Simulation summary

α-beryllia, substitutional Sb impurity at the Be site by r²SCAN with HSE06 band edges (remark: such peaks were too low in GaN) → vertical emission energy for radiative hole capture by the 0 state 4.64 eV
HfZrO4 in P21, Al on Zr's site, an ordered alloy by r²SCAN with HSE06 band edges (remark: such peaks were too low in GaN; this method missed its lab check on levels) → photoluminescence peak energy for radiative recombination of a conduction-band electron with the defect in charge state 0 3.32 eV
rutile TiO2 in P42/mnm, As on O's site by r²SCAN with HSE06 band edges (remark: a charge may not be stable; such peaks were too low in GaN; this method missed its lab check on levels) → vertical emission energy for radiative hole capture by the -1 state 1.58 eV
rhombohedral Bi2Te3 in R-3m, interstitial C by r²SCAN+rVV10 with HSE06 band edges (remark: a lower state may be missing; such peaks were too low in GaN; this method missed its lab check on levels) → photoluminescence peak energy for radiative recombination of a conduction-band electron with the defect in charge state -1 0.35 eV
sinoite (disilicon dinitride oxide), substitutional Ag impurity at the Si site by r²SCAN with HSE06 band edges (remark: such peaks were too low in GaN) → photoluminescence peak energy for radiative recombination of a conduction-band electron with the defect in charge state -1 2.97 eV
ScAl₇N₈ in Cm, interstitial As, ordered phase of the alloy by r²SCAN with HSE06 band edges (remark: a lower state may be missing; an unsure finite-size correction; such peaks were too low in GaN) → photoluminescence peak energy for radiative recombination of a conduction-band electron with the defect in charge state +3 1.35 eV
2H-MoS2 in P63/mmc, Zn on Mo's site by r²SCAN+rVV10 with HSE06 band edges (remark: such peaks were too low in GaN) → vertical emission energy for radiative hole capture by the -2 state 1.02 eV
α-aluminum trifluoride, interstitial C by r²SCAN with HSE06 band edges (remark: a lower state may be missing; such peaks were too low in GaN) → photoluminescence peak energy for radiative recombination of a conduction-band electron with the defect in charge state +1 3.86 eV
A-lanthanum(III) oxide, substitutional Ge impurity at the La site by r²SCAN with HSE06 band edges (remark: such peaks were too low in GaN; this method missed its lab check on levels) → vertical emission energy for radiative hole capture by the -1 state 1.65 eV
ZrO2 in P42/nmc, interstitial Ti by r²SCAN with HSE06 band edges (remark: a lower state may be missing; such peaks were too low in GaN) → vertical emission energy for radiative hole capture by the +2 state 2.37 eV
β-Ga2O3 in C2/m, vanadium (V, which isn't a vacancy) on Ga's site, on the 4i site with 6 O neighbours at a mean 2.00 Å by r²SCAN with HSE06 band edges (remark: such peaks were too low in GaN; this method missed its lab check on levels) → vertical emission energy for radiative hole capture by the 0 state 1.82 eV
wurtzite cadmium(II) sulfide, substitutional As impurity at the Cd site by r²SCAN+rVV10 with HSE06 band edges (remark: such peaks were too low in GaN) → vertical emission energy for radiative hole capture by the 0 state 0.95 eV
quartz (silicon dioxide) in P3₂21, substitutional Re impurity at the Si site by r²SCAN with HSE06 band edges (remark: such peaks were too low in GaN) → photoluminescence peak energy for radiative recombination of a conduction-band electron with the defect in charge state +1 2.57 eV
rhombohedral antimony tritelluride in R-3m, interstitial Ta by r²SCAN+rVV10 with HSE06 band edges (remark: an unsure finite-size correction; a lower state may be missing; a charge may not be stable; such peaks were too low in GaN; this method missed its lab check on levels) → photoluminescence peak energy for radiative recombination of a conduction-band electron with the defect in charge state +3 0.19 eV
Pb₂ZrTiO₆ (lead zirconate titanate 50/50) in R3m, substitutional Ce impurity at the Pb site, site 3a, first coordination shell 9 × O, average site–O distance 2.77 Å by r²SCAN with HSE06 band edges (remark: such peaks were too low in GaN; not checked against measurements) → photoluminescence peak energy for radiative recombination of a conduction-band electron with the defect in charge state +2 1.40 eV
YAl₃N₄ in Cm, substitutional P impurity at the Al site, chemically ordered alloy, 2a site, 4 N neighbors, mean bond length 1.96 Å by r²SCAN with HSE06 band edges (remark: a charge may not be stable; such peaks were too low in GaN) → vertical emission energy for radiative hole capture by the -3 state 2.16 eV